Calculated properties

Compound, Space group, System, Theory, Remark, Result
4H-SiC, P63mc, "B on C's site next to Be on Si's site, 4H polytype, charge 0, spin 1/2, on the hexagonal site of Si and the quasi-cubic site of C, about Cs symmetry, nucleus: C with 1 Be at 1.82 Å and 3 Si at 1.86 to 1.88 Å, 3.19 Å from the atom with the most spin, mean of 2 alike", PBEsol on HSE06 geometries, this charge is never the stable one; probably depends on the cell's size, ¹³C isotropic hyperfine parameter a_iso 5.95 MHz; axial component b of the carbon-13 hyperfine tensor (A∥ = a + 2b) 5.93 MHz; site spin magnetisation (Voronoi-cell integration) 0.057 electrons
carbon, #227, "substitutional zirconium dopant, charge -1, spin 1/2, about D2d symmetry, nucleus: C with 4 C at 1.51 to 1.54 Å, 5.07 Å from the atom with the most spin, mean of 8 alike", r2SCAN on HSE06 geometries, in a test radical the isotropic part was over 25% off the all-electron value, ¹³C isotropic hyperfine parameter a_iso 5.62 MHz; axial component b of the carbon-13 hyperfine tensor (A∥ = a + 2b) -0.01 MHz